Simulation summary

With DFT-PBEsol, we obtain for a periodically ordered alloy containing 1 Pt_Cu per 16 Cu lattice sites in Cu (No. 225) (neutral Im-3m Cu15Pt cell) an average cell edge a reduced to the host unit cell of 3.591 Å.
Calculations on a periodically ordered alloy containing 1 Ta_Ru per 16 Ru lattice sites in Ru (No. 194) (neutral Ru15Ta supercell, space group P-6m2) with DFT-r2SCAN yield an average cell edge a reduced to the host unit cell of 2.717 Å and an average c-axis length normalized to the host unit cell of 4.298 Å.
With RPBE, we obtain for a periodically ordered alloy containing 1 Pd_W per 16 W lattice sites in W (No. 229) (charge-neutral W15Pd cell with Pm-3m symmetry) an average cell edge a reduced to the host unit cell of 3.195 Å.
Calculations on a periodically ordered alloy containing 1 Bi_As per 8 As lattice sites in GaAs (No. 216) (neutral Ga8As7Bi supercell, space group F-43m) with DFT-r2SCAN yield an average cell edge a reduced to the host unit cell of 5.756 Å.
With DFT-PBEsol, we obtain for a periodically ordered alloy containing 1 Ge_Mo per 16 Mo lattice sites in Mo (No. 229) (charge-neutral Mo15Ge cell with Pm-3m symmetry) an average cell edge a reduced to the host unit cell of 3.125 Å.